V₄TaCN₄ (P3m1) by WC -> near-Fermi-level density of states (DOS, window half-width ≈ 0.2 eV) 0.431 states/eV per atom
Al₂CuPt (P6̄m2) by vdW-DF2 -> near-Fermi-level density of states (DOS, window half-width ≈ 0.2 eV) 0.327 states/eV per atom
Ti₂NbTaC₃ (R3m) by DFT (r2SCAN) -> near-Fermi-level density of states (DOS, window half-width ≈ 0.2 eV) 0.458 states/eV per atom
InBNAs (R3m) by DFT-LDA -> near-Fermi-level density of states (DOS, window half-width ≈ 0.2 eV) 0.174 states/eV per atom
GaRu₂Sc₃ (P4/mmm) by hybrid DFT (HSE06) -> near-Fermi-level density of states (DOS, window half-width ≈ 0.2 eV) 0.357 states/eV per atom
Cu₂TiSi (F4̄3m) by DFT (PBEsol) -> near-Fermi-level density of states (DOS, window half-width ≈ 0.2 eV) 0.563 states/eV per atom, mean Fermi velocity ⟨vF⟩ 3.253 10⁵ m/s, modulus of rigidity (Hill average) 31.13 GPa, VRH Young's modulus 87.51 GPa, single-crystal elastic constant C11 185.3 GPa, single-crystal elastic constant C12 138.5 GPa
LiBC (P-6m2) by DFT-LDA -> near-Fermi-level density of states (DOS, window half-width ≈ 0.2 eV) 0.051 states/eV per atom
AuTi₅ (Cmmm) by DFT (PBEsol) -> near-Fermi-level density of states (DOS, window half-width ≈ 0.2 eV) 1.496 states/eV per atom, modulus of rigidity (Hill average) 29.84 GPa, VRH Young's modulus 83.34 GPa, Voigt-Reuss-Hill Poisson ratio ν_VRH 0.397, longitudinal acoustic velocity (polycrystalline average) 4.874 km/s, isotropic aggregate VS 2.016 km/s
NiAs-type PtSn (P63/mmc), +0.75% biaxial strain in the (0001) plane by DFT-LDA -> near-Fermi-level density of states (DOS, window half-width ≈ 0.2 eV) 0.383 states/eV per atom, mean Fermi velocity ⟨vF⟩ 9.484 10⁵ m/s
Co₃N (P6₃22) by hybrid DFT (HSE06) -> near-Fermi-level density of states (DOS, window half-width ≈ 0.2 eV) 0.246 states/eV per atom, spin polarisation in the vicinity of the Fermi level -86.60 %, largest on-site spin moment 2.143 μ_B
CoGaGe (F-43m) by DFT (r2SCAN) -> near-Fermi-level density of states (DOS, window half-width ≈ 0.2 eV) 0.609 states/eV per atom, mean Fermi velocity ⟨vF⟩ 6.268 10⁵ m/s, modulus of rigidity (Hill average) 43.58 GPa, VRH Young's modulus 118.5 GPa, single-crystal elastic constant C11 191.7 GPa, single-crystal elastic constant C12 115.6 GPa
ScGeS (P4/nmm) by rev-vdW-DF2+U+SOC -> near-Fermi-level density of states (DOS, window half-width ≈ 0.2 eV) 0.330 states/eV per atom
SnSTe (P6₃mc), +1% uniaxial strain parallel to [11̄00] by PBEsol+D3(BJ) -> near-Fermi-level density of states (DOS, window half-width ≈ 0.2 eV) 0.293 states/eV per atom
NbScGe (P4/nmm) by DFT (r2SCAN) -> near-Fermi-level density of states (DOS, window half-width ≈ 0.2 eV) 0.957 states/eV per atom, orientationally averaged unscreened plasma frequency 3.525 eV, in-plane Drude plasma frequency 3.579 eV, intraband plasma energy for polarisation parallel to the c axis 3.413 eV, ρ × λ (directional average) 11.82 10⁻¹⁶ Ω m², ρλ figure of merit for basal-plane transport 12.48 10⁻¹⁶ Ω m²
PdV₅ (Cmmm), -0.75% uniaxial strain parallel to [001] by DFT (PBEsol) -> near-Fermi-level density of states (DOS, window half-width ≈ 0.2 eV) 0.883 states/eV per atom, strain energy per atom 0.390 meV per atom, σ (uniaxial, tension positive) -1.571 GPa
TaZr₃N (Pm3̄m) by r²SCAN+SOC -> near-Fermi-level density of states (DOS, window half-width ≈ 0.2 eV) 0.606 states/eV per atom
YNi4Si (Cmmm) by DFT (r2SCAN) -> near-Fermi-level density of states (DOS, window half-width ≈ 0.2 eV) 0.584 states/eV per atom
Mg3Ca (I4/mmm) by hybrid DFT (HSE06) -> near-Fermi-level density of states (DOS, window half-width ≈ 0.2 eV) 0.516 states/eV per atom
ZnLiRbF₆ (P312), +1.5% strain along the [0001] axis, no transverse cell relaxation by BEEF-vdW (remark: doubtful: the average over energy may be far from the value at the Fermi level itself, and can even change the other way) -> near-Fermi-level density of states (DOS, window half-width ≈ 0.2 eV) 1.730 states/eV per atom
fluorite-type CoSi₂ (Fm3̄m) by r²SCAN-L -> near-Fermi-level density of states (DOS, window half-width ≈ 0.2 eV) 0.346 states/eV per atom, mean Fermi velocity ⟨vF⟩ 7.406 10⁵ m/s
Zr₃NbC₂N₂ (Cmmm) by AM05 -> near-Fermi-level density of states (DOS, window half-width ≈ 0.2 eV) 0.316 states/eV per atom
AlRu₇ (Fmm2) by hybrid DFT (HSE06) -> near-Fermi-level density of states (DOS, window half-width ≈ 0.2 eV) 0.701 states/eV per atom
GaSrB₂O₆ (R3̄), +1% isotropic strain within the (0001) plane by DFT (PBEsol) -> near-Fermi-level density of states (DOS, window half-width ≈ 0.2 eV) 0.735 states/eV per atom, strain energy per atom 1.479 meV per atom, average in-plane normal stress (+ tensile, − compressive) 1.943 GPa
La₂MgY (Fm3̄m), lattice parameters set to CaMgLa₂ values by BLYP -> near-Fermi-level density of states (DOS, window half-width ≈ 0.2 eV) 1.541 states/eV per atom, mean Fermi velocity ⟨vF⟩ 2.689 10⁵ m/s